Simulation summary

1. tetragonal Al$_{5}$Pd$_{2}$Zr [No. 139]: PBEsol average volume per atom 15.6 A^3/atom
2. CaTiPbO5 [P-1]: MACE-MPA-0+D3(BJ) (machine-learned potential) average volume per atom 12.9 A^3/atom
3. BaMgH4 [Cmcm]: r²SCAN average volume per atom 13.5 A^3/atom
4. tetragonal AuKC$_{2}$ [No. 123]: PET-OMat-S (machine-learned potential) average volume per atom 24.7 A^3/atom
5. tetragonal CuNiCo [No. 129]: EAM (force field) average volume per atom 11.3 A^3/atom
6. tetragonal InK$_{4}$Br$_{5}$ [No. 87]: HSE06 average volume per atom 37.2 A^3/atom
7. monoclinic Mg$_{4}$Be$_{2}$TeSe$_{2}$S$_{3}$ [No. 8]: r²SCAN+D4 average volume per atom 22.3 A^3/atom
8. Co8Al3Si5 [P1]: PBEsol average volume per atom 11.0 A^3/atom
9. monoclinic NiCo$_{3}$Ge$_{8}$ [No. 5]: r²SCAN average volume per atom 14.2 A^3/atom
10. Hf3ZrMo2Si4 [Amm2]: PBEsol average volume per atom 16.4 A^3/atom
11. tetragonal VTiO$_{4}$ [No. 109]: MACE-MPA-0 (machine-learned potential) average volume per atom 10.5 A^3/atom
12. tetragonal Ni$_{5}$SiAs [No. 123]: PBEsol average volume per atom 11.5 A^3/atom
13. monoclinic RhFe$_{5}$ [No. 12]: r²SCAN average volume per atom 12.3 A^3/atom
14. tetragonal Rh$_{4}$MnTi$_{5}$ [No. 123]: r²SCAN average volume per atom 14.4 A^3/atom
15. orthorhombic HgBe$_{3}$Te$_{2}$S$_{2}$ [No. 35]: WC average volume per atom 20.7 A^3/atom
16. hexagonal Fe$_{5}$Eu [No. 191]: MACE-MPA-0 (machine-learned potential) average volume per atom 15.4 A^3/atom
17. orthorhombic GaAlBaSe$_{4}$ [No. 40]: r²SCAN+D3(BJ) average volume per atom 28.7 A^3/atom
18. cubic Bi$_{5}$Se$_{8}$ [No. 216]: PET-OMat-S (machine-learned potential) average volume per atom 34.8 A^3/atom
19. orthorhombic TaSr$_{2}$RbO$_{5}$ [No. 71]: r²SCAN+D3(BJ)-ATM average volume per atom 16.0 A^3/atom
20. monoclinic PbAuNaSe$_{2}$ [No. 13]: BEEF-vdW average volume per atom 29.1 A^3/atom
21. tetragonal Au$_{3}$Ni$_{4}$ [No. 139]: PET-OMat-S (machine-learned potential) average volume per atom 13.8 A^3/atom
22. tetragonal SnCuAg$_{2}$Se$_{4}$ [No. 82]: r²SCAN average volume per atom 25.5 A^3/atom
23. orthorhombic Sn$_{2}$PbTe$_{3}$ [No. 71]: HSE06 average volume per atom 33.0 A^3/atom
24. orthorhombic Au$_{3}$Ba$_{6}$Sb$_{2}$As [No. 71]: r²SCAN+D4 average volume per atom 33.6 A^3/atom
25. SrBi2O4 [C2/m]: MACE-MPA-0+D3(BJ) (machine-learned potential) average volume per atom 18.3 A^3/atom
26. Ti2Nb3Ru5 [C2/m]: PBEsol average volume per atom 14.9 A^3/atom
27. orthorhombic AgCuCs$_{2}$O$_{2}$ [No. 69]: r²SCAN+D3(BJ) average volume per atom 25.2 A^3/atom
28. orthorhombic Zn$_{3}$Pd$_{4}$Mn [No. 47]: PBEsol average volume per atom 13.9 A^3/atom
29. monoclinic Fe$_{2}$Cs$_{2}$I$_{5}$Br [No. 8]: r²SCAN average volume per atom 43.2 A^3/atom
30. monoclinic SnSrBaGe [No. 5]: r²SCAN average volume per atom 34.4 A^3/atom
31. Mg4La2NdAg4 [Immm]: PBEsol average volume per atom 24.1 A^3/atom
32. monoclinic Au$_{2}$AgNa$_{3}$C$_{6}$ [No. 12]: r²SCAN+rVV10 average volume per atom 17.6 A^3/atom